Simulation summary

Task: estimate the r²SCAN result for the Ti₂Ga(10-10) surface (P6₃/mmc, #194) (slab thickness = 15.5 Å) (remark: doubtful: it includes the strain energy of another functional's geometry).
Answer: surface energy 2.3 J m⁻²

Q: What does RPBE give for the (10-10) surface of Ga3AlIn2N6 (P31m) (14.8 Å film) (remark: doubtful: it includes the strain energy of another functional's geometry)?
A: The surface energy is 1.3 J m⁻².

Q: What does MACE-MPA-0 (machine-learned potential) give for the K₂Pb₂Si₂O₇(10-10) surface (P-3, #147) (slab thickness = 9.9 Å)?
A: The surface energy is 0.4 J m⁻².

Task: estimate the WC result for the AgIn(100) surface (C2/m, #12) (slab thickness = 7.2 Å) (remark: doubtful: it includes the strain energy of another functional's geometry).
Answer: surface energy 0.8 J m⁻²

Task: estimate the PBEsol result for the RuIr₆(100) surface (C2/m, #12) (slab thickness = 4.2 Å).
Answer: surface energy 3.6 J m⁻²

Q: What does r²SCAN give for the (11-20) surface of α-NiS (P63/mmc) (6.8 Å film)?
A: The surface energy is 0.3 J m⁻².

Q: What does MACE-MPA-0 (machine-learned potential) give for the 6H-zinc monosulfide(10-10) surface (P6₃mc, #186) (slab thickness = 4.3 Å)?
A: The surface energy is 0.7 J m⁻².

Task: estimate the PBEsol result for the (11-20) surface of ScGaMgO4 (R3m) (6.7 Å film) (remark: doubtful: it includes the strain energy of another functional's geometry).
Answer: surface energy 1.3 J m⁻²

Task: estimate the PET-MAD-S 1.6 (machine-learned potential) result for the Sn₂SSe(100) surface (Pmn2₁, #31) (slab thickness = 4.1 Å).
Answer: surface energy 0.3 J m⁻²

Q: What does PET-OMat-S (machine-learned potential) give for the HfZrN₂(110) surface (P4/mmm, #123) (slab thickness = 11.3 Å)?
A: The surface energy is 1.2 J m⁻².

Q: What does SevenNet-0 (machine-learned potential) give for the NbW(010) surface (Cmmm, #65) (slab thickness = 20.5 Å)?
A: The surface energy is 2.6 J m⁻².

Task: estimate the PBEsol result for the (010) surface of HfIn (Pnma) (8.2 Å film).
Answer: surface energy 1.5 J m⁻²

Task: estimate the SevenNet-l3i5+D3(BJ) (machine-learned potential) result for the (100) surface plane of lanthanum copper oxyselenide (LaCuOSe) (P4/nmm, #129) (slab thickness = 8.0 Å).
Answer: surface energy 1.0 J m⁻²

Task: estimate the SevenNet-l3i5 (machine-learned potential) result for the BaCa₂F₆(10-10) surface (P-3m1, #164) (slab thickness = 3.5 Å).
Answer: surface energy 0.4 J m⁻²

Q: What does r2SCAN+rVV10 give for the MoPb₂(0001) surface (P6₄22, #181) (slab thickness = 12.6 Å) (remark: doubtful: it includes the strain energy of another functional's geometry)?
A: The surface energy is 0.9 J m⁻².

Task: estimate the PBE result for the CoAl₂(001) surface (P2/m, #10) (slab thickness = 19.0 Å).
Answer: surface energy 1.6 J m⁻²

Task: estimate the PBE result for the (11-20) surface of ZnSiN2 (P3m1) (4.6 Å film).
Answer: surface energy 1.2 J m⁻²

Task: estimate the PBE result for the B2 cobalt monoaluminide(110) surface (slab thickness = 22.2 Å).
Answer: surface energy 2.1 J m⁻²

Q: What does PBEsol give for the Ge₂N₂O(110) surface (Cmc2₁, #36) (slab thickness = 14.8 Å)?
A: The surface energy is 1.4 J m⁻².

Task: estimate the r²SCAN result for the B19 WIr(001) surface (slab thickness = 9.7 Å) (remark: doubtful: it includes the strain energy of another functional's geometry).
Answer: surface energy 2.7 J m⁻²

Q: What does PET-OMat-S+D3(BJ) (machine-learned potential) give for the Hg₃SeTe₂(100) surface (I-4m2, #119) (slab thickness = 6.8 Å)?
A: The surface energy is 0.3 J m⁻².

Q: What does EAM (force field) give for the L12 Fe₃Pt(111) surface (Pm-3m, #221) (slab thickness = 8.6 Å)?
A: The surface energy is 2.1 J m⁻².

Task: estimate the PBEsol result for the CdHgZnTe₃(010) surface (Cm, #8) (slab thickness = 4.6 Å) (remark: doubtful: it includes the strain energy of another functional's geometry).
Answer: surface energy 0.2 J m⁻²

Q: What does rSCAN give for the Mo₃WSi₈(010) surface (Immm, #71) (slab thickness = 11.8 Å) (remark: doubtful: it includes the strain energy of another functional's geometry)?
A: The surface energy is 2.4 J m⁻².